formula & space group & theory & result & lab value \\
\hline
arsenopyrite-type RuSbTe & No. 14 & r2SCAN+rVV10 & crystallographic density D$_{x}$ 8.80 g/cm3; formation energy ΔE$_{cp}$ relative to the most competing phases 16 meV/atom; cohesive energy (E$_{coh}$) 4.37 eV/atom & density 8.87 g/cm³ (arsenopyrite type, 298 K, X-ray density) \\
Bi$_{4}$Sc$_{3}$InO$_{16}$ & No. 3 & DFT-r2SCAN & crystallographic density D$_{x}$ 7.29 g/cm3; formation energy ΔE$_{cp}$ relative to the most competing phases 28 meV/atom; cohesive energy (E$_{coh}$) 4.80 eV/atom & - \\
beta-CoGa & - & DFT-r2SCAN & crystallographic density D$_{x}$ 9.17 g/cm3; cohesive energy (E$_{coh}$) 3.97 eV/atom; D(E$_{F}$) 0.313 per eV per atom & - \\
Fe$_{6}$AlGe & No. 187 & DFT-r2SCAN & crystallographic density D$_{x}$ 7.39 g/cm3; formation energy ΔE$_{cp}$ relative to the most competing phases 49 meV/atom; cohesive energy (E$_{coh}$) 4.52 eV/atom; D(E$_{F}$) 0.51 per eV per atom & - \\